DFT results

When monoclinic Mg₈SSeTe₆ [No. 6] (+2% uniaxial strain along [010]) is calculated with PET-MAD-S 1.6+D3(BJ) (machine-learned potential), the strain energy Es is 1.521 meV/atom and the uniaxial stress σ (positive in tension) is 0.790 GPa.